Computed values

Within DD-RSH-CAM, a sodium interstitial (Na(i)) in cubic Dy2O3 (remark: this charge state isn't settled) is found to have a r_min(Na–O), charge state q = +1 of 2.29 Å and a r_min(Na–O), charge state q = -1 of 2.29 Å. An ordered monolayer of the phosphonic acid C11H25O4P (R-PO(OH)2 → RPO3H* + H*, R = 11-hydroxyundecyl, H* on a surface anion) on clean (0001) facet of α-phase Al2O3 (2.56 molecules per nm², 1 per cell) was studied in optB88-vdW on rev-vdW-DF2 geometries (remark: not checked against measurements; protons moved, so the layer isn't quite the equation's product; includes a rearrangement of the surface), where its average reaction energy per adsorbate (uncoated surface and gas as reference, negative = favourable) equals -5.65 eV. Within transition-state theory on optB88-vdW//r2SCAN+rVV10 (no better than guessing on published processes), the initial uptake of tricarbonyl(trimethylenemethane)ruthenium after the inhibitor acetylacetone (enol) (100 Pa; a full layer wherever it stays) on bare TiN(100) versus amorphous SiO2 with 4.1 OH per nm² (precursor at 10 Pa) (remark: r2SCAN+rVV10 missed its lab check on sticking probabilities; first steps on ideal surfaces, not a film's selectivity; one patch of a glass that a learned potential made; the limits are for a further step that takes 1 s or no time; the reference surface relaxed to a lower form; the slab has a lower form; this approach missed its lab check on selectivity; uptake on TiN(100) may be too low) is found to have a log₁₀ of uptake rate on TiN(100) over SiO2 (lower limit, 250 °C) of -28.9, a log₁₀ of uptake rate on TiN(100) over SiO2 (lower limit, 350 °C) of -24.4, an upper limit of the base-10 logarithm of the uptake rate on TiN(100) relative to SiO2 at 250 °C of -26.7 and an upper limit of the base-10 logarithm of the uptake rate on TiN(100) relative to SiO2 at 350 °C of -20.4. Within BEEF-vdW on rescaled rev-vdW-DF2 geometries, W(110) with one W atom 2.2 Å below the surface replaced by Pt (remark: the same calculation in rev-vdW-DF2 missed its lab check on pure metals) is found to have a substitutional formation energy E_form (Pt supplied by solid platinum, W removed to solid tungsten) of 0.90 eV and a seg. energy (ref. like site at depth 4.4 Å, negative favors this site) of -0.04 eV. the gas-phase reaction TiCp(NEtMe)3 → TiCp(NEtMe)2 + NEtMe was studied in PBE0-D3(BJ), where its interatomic distance from titanium to the nitrogen atom of the leaving ligand in the reactant equals 1.934 Å, its total Mayer-Wiberg bond order to the leaving ligand equals 0.94, its relaxed force constant of the breaking bond equals 269 N/m, its q_Bader(LG), reactant (LG = leaving group) equals -0.53 e and its electronic dissociation energy to frozen fragments equals 329 kJ/mol. An O atom (neighbours Ga at 1.80 Å (which has 3 O), Zn at 1.95 Å (5 O), Zn at 1.99 Å (4 O); 2.61 Å from the defect) at an O vacancy holding one H (charge 0; as H on metal; the missing O was bonded to 1 In and 3 Ga; nearest metals Ga at 1.7 Å, In at 2.2 Å, Ga at 2.3 Å, Ga at 2.4 Å and Ga at 3.0 Å) in amorphous In-Ga-Zn-O (In:Ga:Zn = 1:3:2) was studied in LAK on r2SCAN geometries (remark: a learned potential made the glass; this form is never the stable one in HSE06), where its site-projected s spin magnetisation (PAW sphere) equals 0.002 electrons and its atomic p spin population (PAW sphere) equals 0.044 electrons. The etch step (*Si)2(*SiH)SiCl + HCl(g) → (*Si)(*SiH)SiCl2 + *SiH (HCl breaking the Si-Si back bond) on (2×1)-reconstructed Si(100) carrying one H on every dimer atom (1.18 nm² cell) was studied in HSE06-D3(BJ)//r2SCAN+rVV10 (remark: r2SCAN+rVV10 missed its lab check on barriers; other bonds change too), where its E_a from the adsorbed state equals 1.67 eV, its saddle-point energy relative to the separated reactants equals 1.43 eV, its E_b,rev equals 1.52 eV and its effective activation energy E_a,eff (largest uphill climb from any state to a later one) equals 1.67 eV. Within r2SCAN-D4/SMD//B3LYP-D4 with no outer waters and a literature proton hydration energy, the aqueous equilibrium [Cu(C2H3N3)(H2O)5]²⁺ ⇌ [Cu(C2H2N3)(H2O)5]⁺ + H⁺ (ligand, in any protonation state: 1,2,4-triazole) (remark: the same calculation in ωB97M-V/SMD missed its lab check; the method's mean absolute error on like measurements is 4.0 log units) is found to have a pKa value at 25 °C of 4.7. 1,2,4-triazole adsorbed on hydroxylated monoclinic ZrO2(-111), with 4.5 bridging OH per nm² (coverage 0.75 per nm², intact) was studied in ωB97M-V//r2SCAN+rVV10 (remark: not checked against measurements), where its E_ad (negative values indicate attraction to the surface) equals -1.51 eV. A surface Hf atom (bonded to 4 F and 4 O; 2.3 Å below the adsorbate-free surface's top heavy atom) beside intact adsorbed iPrOH on fluorinated (-111) surface of monoclinic HfO2 with 18.3 F atoms per nm² (coverage 0.76 per nm²) was studied in HSE06 ΔSCF on r2SCAN+rVV10 geometries (remark: its lab check passed, but had no case like this; the surface is metastable, as it has a lower form; a bond of the surface opens; less sure for a transition metal in a compound), where its Hf 4f7/2 chemical shift referenced to the substrate's own Hf 4f7/2 line equals 1.06 eV. Beryllium at a substitutional site (BeIr) in Ir (Fm-3m) was studied in LAK + defect scattering theory (remark: spin-orbit coupling would change it), where its residual resistivity increase per at.% of defects, dilute limit equals 4.12 μΩ cm per at.%. Within PBE0-D3(BJ)//ωB97X-D3(BJ), the ion-pair process e⁻ + Ni(CO)(N2) → [Ni(CO)]⁻ + [N2]⁺ + e⁻ (gas phase) (remark: not checked against measurements) is found to have a reaction threshold energy from thermochemistry at 0 K of 16.33 eV.